Calculated properties

With a mean-field microkinetic model on r2SCAN+rVV10//rev-vdW-DF2 (worse than guessing on published processes), we obtain for Mo growth on Mo(321) by thermal ALD, half-cycle A: Mo(CO)6, half-cycle B: HCOOH (doses: 10 Pa for 2 s then 100 Pa for 10 s, with 5 s purges) (remark: this model missed its lab check; every site acts as a step edge in the model; the model has no sink for the precursor's carbon, so any that stays limits growth; saturation is unsure, as dense layers rebuild the surface; unlimited, CVD-like growth from an endless supply of gas, with solid C favoured) a net per-cycle Mo growth at 400 °C of 120000 atoms/nm². Calculations on the thermal ALD cycle MoI$_4$ → purge → SiH$_2$Cl$_2$ → purge for Mo$_3$Si on the Si-terminated (110) surface of Mo$_3$Si (doses: 10 Pa for 2 s then 100 Pa for 10 s, with 5 s purges) with a mean-field microkinetic model on rev-vdW-DF2 (worse than guessing on published processes) (remark: this model missed its lab check; growth from the precursor alone may be false; some by-products' volatility is assumed; by-products leave only because the model's crowding weakens their binding; unlimited, CVD-like growth from an endless supply of gas, off the film's composition) yield a net per-cycle Mo growth at 400 °C of 6600 atoms/nm² and a net per-cycle Si growth at 400 °C of 13000 atoms/nm².